Q: What does DFT-r2SCAN give for Sc4COS2 in P2/m?
A: The colour CIELAB (L*) is 52, the colour CIELAB (a*) is -2, the colour CIELAB (b*) is -11 and the colour CIELAB (C*) is 11.

Q: What does DFT-r2SCAN give for HfAl4C4 in P-3m1?
A: The colour CIELAB (L*) is 62, the colour CIELAB (a*) is 4, the colour CIELAB (b*) is 17 and the colour CIELAB (C*) is 17.

Task: estimate the DFT-r2SCAN result for Rh2Se3 in R-3c.
Answer: colour CIELAB (L*) 77, colour CIELAB (a*) -3, colour CIELAB (b*) 0.00 and colour CIELAB (C*) 3

Q: What does DFT-r2SCAN give for Sc6In2O in Fm-3m?
A: The colour CIELAB (L*) is 77, the colour CIELAB (a*) is -3, the colour CIELAB (b*) is 9 and the colour CIELAB (C*) is 10.

Q: What does r²SCAN+U give for MnAlO4 in I41md?
A: The colour CIELAB (L*) is 54, the colour CIELAB (a*) is -3, the colour CIELAB (b*) is -3 and the colour CIELAB (C*) is 4.

Q: What does DFT-r2SCAN give for BaRh5Sb2 in Immm?
A: The colour CIELAB (L*) is 82, the colour CIELAB (a*) is -1, the colour CIELAB (b*) is 6 and the colour CIELAB (C*) is 6.

Q: What does r²SCAN+rVV10 give for FrKTe4 in P4/mmm?
A: The colour CIELAB (L*) is 86, the colour CIELAB (a*) is 0.00, the colour CIELAB (b*) is 0.00 and the colour CIELAB (C*) is 0.00.

Task: estimate the DFT-r2SCAN result for Sc3ZrSn2 in Cmmm.
Answer: colour CIELAB (L*) 75, colour CIELAB (a*) 2, colour CIELAB (b*) 5 and colour CIELAB (C*) 5

Q: What does DFT-r2SCAN give for La2B3C2 in Cmmm?
A: The colour CIELAB (L*) is 68, the colour CIELAB (a*) is 0.00, the colour CIELAB (b*) is -3 and the colour CIELAB (C*) is 3.

Task: estimate the DFT-r2SCAN result for Ca4AgAu3 in I4/mmm.
Answer: colour CIELAB (L*) 77, colour CIELAB (a*) 0.00, colour CIELAB (b*) -1 and colour CIELAB (C*) 1

Q: What does DFT-r2SCAN give for Ca2Ag4Zn5 in Fmmm?
A: The colour CIELAB (L*) is 86, the colour CIELAB (a*) is -1, the colour CIELAB (b*) is 3 and the colour CIELAB (C*) is 3.

Q: What does DFT-r2SCAN give for YZr4Ir5 in P4/mmm?
A: The colour CIELAB (L*) is 70, the colour CIELAB (a*) is 8, the colour CIELAB (b*) is 3 and the colour CIELAB (C*) is 8.